DFT (LDA) gives Pb2HgS3 in #71 a mean atomic volume of 23.0 A^3/atom.